With PET-MAD-S 1.6 (machine-learned potential), we obtain for GaAlN₂ (P3m1, no. 156) a bulk modulus of 195 GPa. With LDA, we obtain for MoTiN₂ (P4/mmm, no. 123) an energy of formation of -1.4 eV/atom. With SCAN, we obtain for LaBiAl2O6 (I-42m) a calculated smallest direct gap of 2.879 eV. Calculations on Al₆Ni₄HfBa (P6/mmm, no. 191) (-1% uniaxial strain along [1-100]) with MACE-MPA-0 (machine-learned potential) yield an energy relative to the unstrained cell of 0.345 meV/atom and a uniaxial stress, positive in tension of -1.363 GPa. Calculations on H4PF (P63mc) with GGA-PBE (remark: without LO-TO splitting) yield a top optical phonon of 2173 cm-1. Calculations on B19′ TiNi (-4.5% biaxial strain in the (010) plane, other dimensions held) with r²SCAN yield a calculated band gap of 0.0 eV. Measurements on unstrained TiNi (martensite, P21/m) find a band gap of 0 eV (metallic, no gap). Calculations on PdNi6In5 (Imm2) (-1% biaxial strain in the (001) plane) with SevenNet-l3i5 (machine-learned potential) yield an energy relative to the unstrained cell of 1.586 meV/atom and a mean in-plane stress, positive in tension of -1.481 GPa. Calculations on PbSi₇C₈ (P3m1, no. 156) with PET-MAD-S 1.6 (machine-learned potential) (remark: without LO-TO splitting) yield a top optical phonon of 902 cm-1. Calculations on Zn₃STe₂ (C222, no. 21) (+1.2% biaxial strain in the (001) plane) with HSE06@PBE yield a calculated band gap of 2.0 eV. With GGA-PBEsol, we obtain for Ba₂TeSeO₆ (Pm, no. 6) a lattice constant a of 4.592 Å, a lattice constant b of 5.789 Å, a lattice constant c of 6.911 Å, a density of 5.445 g/cm³, a mean distance to the nearest neighbour of 1.987 Å and a β of the conventional cell of 106.6 °. Calculations on cubic perovskite NbSrO₃ (+2.4% uniaxial strain along [111]) with LDA yield a calculated band gap of 0.0 eV. Calculations on θ-Al2O3 (C2/m) (-1.6% biaxial strain in the (001) plane) with GGA-PBEsol yield a longest distance from O to its first shell of neighbours of 1.976 Å and a strain normal to the (001) plane of 0.976 %. With r²SCAN, we obtain for inverse spinel magnesium gallate (Imma, no. 74) (remark: doubtful: it includes the strain energy of another functional's geometry) an energy relative to the R3m structure of -26.83 meV/atom. With PBE+D3(BJ), we obtain for VBrCl (Cm, no. 8) (at 0.5 GPa) a longest distance from Cl to its first shell of neighbours of 2.474 Å and a change in volume of -2.042 %. With SevenNet-l3i5 (machine-learned potential), we obtain for Al₂Ni₉Ge (P4/mmm, no. 123) a lowest optical phonon at the zone centre (negative if imaginary) of 97.25 cm⁻¹. Calculations on Ga₂In₃P₅ (I4̄m2, no. 119) (-2.4% uniaxial strain along [100]) with PET-MAD-S 1.6 (machine-learned potential) yield a volume of 23 Å³/atom. Calculations on Pb₃C₂Ge (P3m1, no. 156) with GGA-PBEsol yield a density of states within about 0.2 eV of the Fermi level of 0.218 states/eV per atom. With GGA-PBEsol, we obtain for Cd2LaTaN4 (I-4m2) (at 12 GPa) a calculated band gap of 0.0 eV. Calculations on Si₃C₂Ge (P3m1, no. 156) with rev-vdW-DF2 yield a lattice constant a of 3.033 Å, a lattice constant c of 20.98 Å, a density of 3.595 g/cm³ and a mean distance to the nearest neighbour of 1.982 Å. With PET-MAD-S 1.6 (machine-learned potential), we obtain for Ag7In3 (P3m1) (-1.6% uniaxial strain along [0001]) an energy relative to the unstrained cell of 0.860 meV/atom and a uniaxial stress, positive in tension of -0.852 GPa. Calculations on Ge₂AlTaO₆ (P4/mmm, no. 123) with GGA-PBEsol yield a volume of 11 Å³/atom. Calculations on Sn₂PbSrO₆ (P4/mmm, no. 123) with GGA-PBEsol yield a mean electron mass of 0.24 m_e. Calculations on anhydrite (calcium sulfate) (-1.6% biaxial strain in the (001) plane) with r²SCAN yield a calculated band gap of 7.0 eV. With HSE06@PBE, we obtain for Nb₂Ba₂O₇ (Cmc2₁, no. 36) a calculated band gap of 4.5 eV. Calculations on w-boron nitride (+1.5% biaxial strain in the (0001) plane, other dimensions held) with LDA yield a hole mass (harmonic mean over directions) of 0.710 m_e. With GFN1-xTB (tight binding), we obtain for AlGa₂InP₄ (Amm2, no. 38) (-1% biaxial strain in the (100) plane) a volume of 23 Å³/atom. Calculations on HgCsAs₃O₆ (R3, no. 146) (+2% biaxial strain in the (0001) plane, other dimensions held) with TPSS (remark: doubtful) yield a mean electron mass of 1.13 m_e. Calculations on LiK₂Sb (Cmcm, no. 63) with PBE+U yield a calculated band gap of 0.8 eV. Calculations on WHfO₅ (Cm, no. 8) with PET-OMAD-S (machine-learned potential) yield a lowest optical phonon at the zone centre (negative if imaginary) of 68.38 cm⁻¹. With GGA-PBEsol, we obtain for Pt₅Ba (P6/mmm, no. 191) (+0.5% biaxial strain in the (11-20) plane) a volume of 19 Å³/atom. With PET-OMAD-S (machine-learned potential), we obtain for TiO₂ (titanium dioxide) (P3₂21, no. 154) (-1.6% biaxial strain in the (0001) plane) (remark: without LO-TO splitting) a top optical phonon of 978 cm-1. In the lab, unstrained TiO2 (rutile, P42/mnm) shows a highest zone-centre phonon of 826 cm⁻¹ (single crystal, B2g mode). With rev-vdW-DF2, we obtain for Co₃Li₂F₈ (R3̄m, no. 166) a net moment of 0.7 μB/atom.